DFT results

r2SCAN+rVV10 run on β-Si3N4(0001) (NH2: 6.0 nm⁻², NH: 6.0 nm⁻²), band of the symmetric N-H stretch of weakly hydrogen-bonded NH2 bonded to Si (one mode per cell) at the reacting site after the step N-H* + RuCp2 → N-Ru(C5H5)* + CpH, simulation cell of 1.5 nm² (remark: such values missed their lab check in r2SCAN+rVV10; the product may have lower forms; rough for a hydrogen-bonded group) finished: anharmonic wavenumber ν̃_anh (Morse approximation) = 3287 cm^-1
r2SCAN+rVV10 run on hydroxylated monoclinic HfO2(001), with 7.6 bridging OH per nm², band of the O-H stretch of weakly hydrogen-bonded OH bonded to two Hf (the lower in wavenumber of 2 such; one mode per cell) at the reacting site after the step O-H* + (O)2HfCl2* → (O)3HfCl* + HCl (earlier: HfCl4 binds at O-H and loses Cl as HCl, then the grafted group loses Cl as HCl to another O-H; one surface proton had also moved), 1.1 nm² cell (remark: such values missed their lab check in r2SCAN+rVV10; the product may have lower forms; rough for a hydrogen-bonded group) finished: anharmonic wavenumber ν̃_anh (Morse approximation) = 3452 cm^-1
r2SCAN+rVV10 run on (101) surface of α-cristobalite SiO2 with 4.9 Q³ silanols/nm², band of the O-H stretch of hydrogen-bonded OH bonded to Si (the lower in wavenumber of 2 such; one mode per cell) at the reacting site before the step In-O-H* + HfCl4 → In-O-HfCl3* + HCl (earlier: InMe3 binds at O-H and loses Me as CH4, then H2O replaces the grafted group's Me with OH, releasing CH4 (twice)), simulation cell of 1.6 nm² (remark: such values missed their lab check in r2SCAN+rVV10; rough for a hydrogen-bonded group) finished: anharmonic wavenumber ν̃_anh (Morse approximation) = 3063 cm^-1